Simulation summary

## hydroxylated alpha-phase Al2O3 (0001) with 15.3 × 10¹⁴ bridging OH groups per cm², Cl atom (bonded to Ge; accepting 2 H bonds from O; one of 2 alike) of intact adsorbed GeCl2, coverage 0.73 per nm²
PBEsol ΔSCF on r2SCAN+rVV10 geometries results
remark: not checked against measurements
EB(Cl 2p3/2) − EB(Cl 2p3/2, Cl bonded to Ge in GeCl2 gas): -2.86 eV

## amorphous InGaZnO4 surface at a coverage of 6.9 OH per nm², Cl atom (bonded to Si; accepting 2 H bonds from O; one of 2 alike) of intact adsorbed Si2Cl6, coverage 0.86 per nm²
r2SCAN ΔSCF on r2SCAN+rVV10 geometries results
remark: not checked against measurements; one small patch, and a learned potential made the glass; the surface is metastable, as it has a lower form; at best metastable, as a reacted form is lower; a bond of the surface opens
EB(Cl 2p3/2) − EB(Cl 2p3/2, Cl bonded to Si in Si2Cl6 gas): -3.06 eV
initial-state contribution to the Cl 2p3/2 core-level shift relative to Cl bonded to Si in gas-phase Si2Cl6: -1.76 eV
final-state term of ΔBE(Cl 2p3/2) vs. gas-phase Si2Cl6 (reference Cl bonded to Si): -1.30 eV

## bare β-Si3N4(10-10), Cl atom (bonded to Si of the surface; one of 2 alike) of reacted HfCl4 (split into Cl2Hf (on N and Si) and 2 × Cl (on Si)), coverage 0.76 per nm²
r2SCAN ΔSCF on r2SCAN+rVV10 geometries results
remark: not checked against measurements; other products may be lower
EB(Cl 2p3/2) − EB(Cl 2p3/2, Cl bonded to Hf in HfCl4 gas): -0.72 eV
initial-state contribution to the Cl 2p3/2 core-level shift relative to Cl bonded to Hf in gas-phase HfCl4: 0.16 eV
final-state term of ΔBE(Cl 2p3/2) vs. gas-phase HfCl4 (reference Cl bonded to Hf): -0.88 eV

## dehydrated a-SiO2 (strained, exposed Si sites, 1.4 free OH nm⁻²), Cl atom (in CH3AlCl; bonded to Al; accepting an H bond from O) of reacted AlMe2Cl (split into CH3AlCl (on O) and CH3 (on Si)), coverage 0.69 per nm²
r2SCAN ΔSCF on r2SCAN+rVV10 geometries results
remark: not checked against measurements; one small patch, and a learned potential made the glass; the surface is metastable, as it has a lower form; other products may be lower
core-level Cl 2p3/2 binding-energy shift (relative to Cl bonded to Al in gaseous AlMe2Cl): 0.25 eV
initial-state part of the Cl 2p3/2 shift (relative to Cl bonded to Al in gaseous AlMe2Cl): 1.02 eV
final-state (screening) part of the Cl 2p3/2 shift (relative to Cl bonded to Al in gaseous AlMe2Cl): -0.77 eV

## bare Si(100) p(2×2) surface with tilted dimers, Cl atom (bonded to Si, and to Si of the surface) of intact adsorbed SiMe2Cl2, coverage 0.85 per nm²
r2SCAN ΔSCF on r2SCAN+rVV10 geometries results
remark: not checked against measurements; at best metastable, as a reacted form is lower
core-level Cl 2p3/2 binding-energy shift (relative to Cl bonded to Si in gaseous SiMe2Cl2): -0.29 eV
initial-state part of the Cl 2p3/2 shift (relative to Cl bonded to Si in gaseous SiMe2Cl2): 1.96 eV
final-state (screening) part of the Cl 2p3/2 shift (relative to Cl bonded to Si in gaseous SiMe2Cl2): -2.25 eV

## pristine rhodium (111) substrate, Cl atom (bonded to 3 Rh of the surface) of reacted SiMeCl3 (split into CH3Cl2Si (on Rh) and Cl (on Rh)), coverage 1.01 per nm²
r2SCAN ΔSCF on r2SCAN+rVV10 geometries results
remark: not checked against measurements; other products may be lower
core-level Cl 2p3/2 binding-energy shift (relative to Cl bonded to Si in gaseous SiMeCl3, after adding the adsorbate-free surface's work function): -2.50 eV
initial-state part of the Cl 2p3/2 shift (relative to Cl bonded to Si in gaseous SiMeCl3, after adding the adsorbate-free surface's work function): 1.04 eV
final-state (screening) part of the Cl 2p3/2 shift (relative to Cl bonded to Si in gaseous SiMeCl3, after adding the adsorbate-free surface's work function): -3.54 eV

## clean monoclinic HfO2(001) slab, Cl atom (bonded to Mo) of intact adsorbed MoO2Cl2, coverage 0.95 per nm²
r2SCAN ΔSCF on r2SCAN+rVV10 geometries results
remark: not checked against measurements; the surface is metastable, as it has a lower form; partly dissociated, with a bond stretched by over 18%; at best metastable, as a reacted form is lower; a bond of the surface opens
EB(Cl 2p3/2) − EB(Cl 2p3/2, Cl bonded to Mo in MoO2Cl2 gas): -2.70 eV
initial-state contribution to the Cl 2p3/2 core-level shift relative to Cl bonded to Mo in gas-phase MoO2Cl2: -1.24 eV
final-state term of ΔBE(Cl 2p3/2) vs. gas-phase MoO2Cl2 (reference Cl bonded to Mo): -1.46 eV

## p(2×2)-O/Ir(111) (0.25 ML, fcc hollow), Cl atom (bonded to Si) of intact adsorbed SiHCl3, coverage 0.98 per nm²
PBEsol ΔSCF on r2SCAN+rVV10 geometries results
remark: not checked against measurements; partly dissociated, with a bond stretched by over 18%; at best metastable, as a reacted form is lower
Cl 2p3/2 XPS chemical shift referenced to Cl bonded to Si in the free SiHCl3 molecule after addition of the adsorbate-free surface's work function: -2.94 eV

## Ru(0001) with one hcp-bound O atom per four top-layer Ru atoms (2×2 periodicity), Cl atom (in Cl2Si; bonded to Si, and to Ru of the surface) of reacted SiHCl3 (split into Cl2Si (on O and Ru), H (on Ru) and Cl (on Ru)), coverage 0.99 per nm²
r2SCAN ΔSCF on r2SCAN+rVV10 geometries results
remark: not checked against measurements; other products may be lower
Cl 2p3/2 XPS chemical shift referenced to Cl bonded to Si in the free SiHCl3 molecule after addition of the adsorbate-free surface's work function: -2.58 eV
initial-state contribution to the Cl 2p3/2 core-level shift relative to Cl bonded to Si in gas-phase SiHCl3, with the work function of the adsorbate-free surface added: 0.35 eV
final-state relaxation contribution to the Cl 2p3/2 chemical shift from chlorine bonded to silicon in the free SiHCl3 molecule, vacuum-referenced by adding the adsorbate-free surface's work function: -2.93 eV

## Si-terminated bare CoSi2(111) surface (outermost trilayer Si-Co-Si), Cl atom (bonded to Si and Co of the surface) of reacted SiH2Cl2 (split into ClH2Si (on Co and Si) and Cl (on Co and Si)), coverage 0.91 per nm²
r2SCAN ΔSCF on r2SCAN+rVV10 geometries results
remark: not checked against measurements; other products may be lower
Cl 2p3/2 XPS chemical shift referenced to Cl bonded to Si in the free SiH2Cl2 molecule after addition of the adsorbate-free surface's work function: -2.39 eV
initial-state contribution to the Cl 2p3/2 core-level shift relative to Cl bonded to Si in gas-phase SiH2Cl2, with the work function of the adsorbate-free surface added: 0.89 eV
final-state relaxation contribution to the Cl 2p3/2 chemical shift from chlorine bonded to silicon in the free SiH2Cl2 molecule, vacuum-referenced by adding the adsorbate-free surface's work function: -3.28 eV

## bare Mo(110), Cl atom (bonded to 3 Mo of the surface; one of 2 alike) of the adsorbed product of the step MoCl4* → MoCl3* + Cl* (earlier: MoCl5 dissociates at its bond to Cl), coverage 0.89 per nm²
RPBE ΔSCF on r2SCAN+rVV10 geometries results
remark: not checked against measurements; the product may have lower forms
Cl 2p3/2 XPS chemical shift referenced to Cl bonded to H in the free HCl molecule after addition of the adsorbate-free surface's work function: -3.62 eV

## bare Cu(111), Cl atom (bonded to 3 Cu of the surface; one of 2 alike) of reacted InCl3 (split into ClIn (on Cu) and 2 × Cl (on Cu)), coverage 1.14 per nm²
PBEsol ΔSCF on r2SCAN+rVV10 geometries results
remark: not checked against measurements; other products may be lower
Cl 2p3/2 XPS chemical shift referenced to Cl bonded to In in the free InCl3 molecule after addition of the adsorbate-free surface's work function: -2.69 eV